Computed values

HgCd<sub>7</sub>S<sub>6</sub>Se<sub>2</sub> (space group P3m1, no. 156); PBEsol+U; atomic volume 26 Å³/atom
SrLaZn2Si2 (space group P-3m1); SG4; lowest zone-center optical phonon frequency (negative if imaginary) 96.57 cm-1